Calculated properties

Formula  Space group  System  experimental value  Method  Remark  Result
MoAlB MAB phase  -  -  -  DFT (r2SCAN)  -  magnetic moment per atom 0.00 μ_B/atom
Ba3MoO6  R-3  -  -  DFT (r2SCAN)  -  B0 87 GPa
zincite (zinc oxide)  -  -  density 5.675 g/cm³ (wurtzite, 298 K, X-ray), cohesive energy 728.18 kJ/mol (atomisation enthalpy at 298 K)  DFT (r2SCAN)  -  ρ 5.72 g/cm³; energy relative to the most stable decomposition products -971 meV per atom; E_coh 3.79 eV per atom
Ba(ClO3)2 (barium chlorate)  Fdd2, no. 43  -  -  r2SCANh  -  high-frequency dielectric constant 2.46; frequency of the softest optical mode at the Brillouin-zone center 47 cm^-1; max. Gamma-point phonon frequency (incl. LO/TO splitting) 1108 cm^-1
Ti3RhC2  P6_3/mmc, no. 194  -  -  DFT (r2SCAN)  -  ρ 6.32 g/cm³; energy relative to the most stable decomposition products 50 meV per atom; E_coh 6.67 eV per atom; total density of states (TDOS) at EF 0.31 per eV per atom
double perovskite Ba2InSbO6  -  -  Ba2InSbO6 (tetragonal): density 7.33 g/cm³  r2SCANh  -  calculated Eg^dir 2.64 eV; calculated electronic band gap Eg with SOC included 2.64 eV; ρ 7.14 g/cm³; energy relative to the most stable decomposition products -78 meV per atom
Mg2Al2Po5  P-3m1, no. 164  -  -  r2SCAN+rVV10  -  volume 32.6 A^3/atom
AuScO2  R-3m  -  -  a photodiode's simulation (drift-diffusion, with HSE06's gap and AMSET on r2SCAN's bands)  -  photodiode 3 dB bandwidth 6.60 GHz; product of 3 dB bandwidth and QE 6.60 GHz; saturation current density J_sat 423.0 A/cm²; quantum efficiency η at λ = 355 nm 100 %
Sr2FeUO6  P21/c  temperature: 300  -  Boltzmann equation in the hybrid HSE06  -  HSE06 mean relative line width of the phonon modes at 300 K from the Peierls-Boltzmann equation 3.61 %; κC/(κP + κC) at 300 K (phonon BTE, HSE06) 17.49 %
La3AlTe6(110) surface  Cmc2_1, no. 36  -  -  r2SCAN+rVV10  -  IP 4.58 eV
Sr3AgZn(10-1) surface  P2_1/m, no. 11  -  -  DFT (PBEsol)  -  vacuum work function 2.80 eV
SrZrP2  R-3m, no. 166  -  -  Boltzmann equation in r2SCAN  -  Wigner coherence term as a fraction of the total lattice thermal conductivity at 300 K (r2SCAN, Boltzmann transport) 1.00 %; average phonon linewidth-to-frequency ratio at 300 K from the Boltzmann transport equation with r2SCAN 0.93 %
BaAgP  P6_3/mmc, no. 194  -  -  r2SCAN+rVV10  -  r2SCAN-BTE κl ∥ a at 300 K 4.25 W/(m K); lattice thermal conductivity along the b axis at 300 K (BTE, r2SCAN) 4.25 W/(m K); lattice contribution to the c-axis thermal conductivity at 300 K from Boltzmann transport theory at the r2SCAN level 4.35 W/(m K); mean free path above which phonons carry half of the heat at 300 K (Boltzmann transport, r²SCAN) 22.3 nm; mean κ_lat at 300 K with no phonon–isotope scattering (r2SCAN phonon BTE) 4.33 W/(m K); r2SCAN BTE 4ph share of heat-carrying phonon scattering at T = 300 K 12.8 %
Cu2BeGeSe4  I-42m  -  -  hybrid DFT (HSE06)  -  calculated Eg^dir 0.88 eV; calculated electronic band gap Eg with SOC included 0.75 eV; ρ 5.33 g/cm³; energy relative to the most stable decomposition products 24 meV per atom
Sc3GaO6  R-3  -  -  hybrid DFT (HSE06)  -  κph(300 K) along a from HSE06 Boltzmann transport calculations 12.65 W/(m K); κph,b (300 K, HSE06 BTE) 12.65 W/(m K); HSE06 κph(300 K) along the crystallographic c axis from the Peierls–Boltzmann equation 11.68 W/(m K); phonon MFP at 50% of cumulative κL at 300 K from the HSE06 Boltzmann transport equation 61.0 nm; average lattice thermal conductivity without isotope scattering at 300 K from the Boltzmann transport equation using HSE06 12.36 W/(m K); relative weight of the four-phonon channel in the scattering of phonons that carry heat, from HSE06-based Boltzmann transport at 300 K 3.0 %
CaReN3  C2/c  -  -  r2SCAN, averaged at 300 K, over all directions  -  average effective mass of holes 3.17 m_0
Co2VSi  Fm-3m  (211) surface  -  DFT (r2SCAN)  -  surface formation energy 2.58 J/m2
YBi3Te6  R3m, no. 160  -  -  derived from AMSET without the carriers' screening of phonons (r2SCAN's bands fitted to HSE06's, with spin-orbit coupling), and from the phonons' Boltzmann equation (r2SCAN+rVV10)  -  ZT_max (n-type, T = 600 K, κph scaled from 300 K) 0.462
Zr11VO24  P1, no. 1  -  -  DFT (r2SCAN)  -  ρ 5.67 g/cm³; energy relative to the most stable decomposition products 22 meV per atom; E_coh 7.39 eV per atom
UHf4N6  Cmcm, no. 63  -  -  r2SCAN+rVV10  -  ωp,mid/ωp,max (principal values) 0.62; solar absorption efficiency of a flat surface 56 %; visible light transmittance of a film 10 nm thick 72 %; Q_LSP (−ε′/ε″) at 633 nm 0.29; reflectance R at λ = 633 nm 39 %; reflectance contrast between polarisations at 633 nm 24 points
GdAlO3 perovskite  Pnma  -  -  HSE06, on the structure from r2SCAN, of the electrons alone, at long wavelengths  -  HSE06 birefringence 0.029; HSE06 refractive index 1.982
Ti4MoC4N  R-3m, no. 166  -  -  r2SCAN+rVV10  -  spectral width of the hyperbolic region 0.00 eV; CIELAB chroma 5; color coordinate L* 67; CIELAB a* 2; CIE b* -5; smallest principal plasma frequency ħω_p 3.72 eV
LiV4OF11  P1, no. 1  -  -  r2SCAN+U  -  highest magnetic moment on any atom 1.54 μ_B; μ_0M_s 0.46 T; ferromagnetic stabilization energy relative to the lowest competing magnetic order 3 meV per magnetic atom
SnS2 (tin disulfide)  P2_1/c, no. 14  -  SnS2 (P-3m1): band gap 2.1 eV (n-type)  hybrid DFT (HSE06)  -  calculated bandgap 3.07 eV
Ni14GaSn  P4/mmm  -  -  DFT (PBEsol)  -  mean spin polarization of the phonon-limited electrical conductivity 80 %; highest spin polarisation of the phonon-limited conductivity along any direction 84 %; absolute value of the average spin polarisation of the phonon-limited current 80 %; phonon-limited resistivity along the most conductive direction at 300 K 6.95 μΩ cm
Tb2MgS4  Fd-3m, no. 227  -  -  hybrid DFT (HSE06)  4f levels left out  calculated bandgap 2.65 eV
SrMg(CO3)2  R-3  -  -  DFT (r2SCAN)  -  calculated bandgap 5.73 eV
CaCu5-type SrCu5  P6/mmm  (11-21) surface  -  DFT (r2SCAN)  -  vacuum work function 3.30 eV
Ca3GeN3  R-3  -  -  Boltzmann equation in r2SCAN  -  Wigner coherence term as a fraction of the total lattice thermal conductivity at 300 K (r2SCAN, Boltzmann transport) 5.18 %; highest-to-lowest directional ratio of lattice thermal conductivity κl at 300 K obtained by solving the BTE with r2SCAN force constants 1.11; 300 K lattice thermal conductivity (LTC) in the lowest-κ direction from r2SCAN Boltzmann transport calculations 6.43 W/(m K); average phonon linewidth-to-frequency ratio at 300 K from the Boltzmann transport equation with r2SCAN 1.61 %; κl,avg at T = 300 K (r²SCAN) 6.9 W/(m K)
Ba3TeO6 (barium orthotellurate)  R-3, no. 148  -  -  r2SCANh, of the electrons alone, at long wavelengths  -  birefringence magnitude 0.020; n 1.888
anti-Ruddlesden–Popper Ca4As2O  I4/mmm, no. 139  -  -  DFT (r2SCAN)  -  formation enthalpy -1.95 eV per atom
PdSnAs(100) surface  P2_1/c, no. 14  -  -  DFT (r2SCAN)  -  vacuum work function 4.35 eV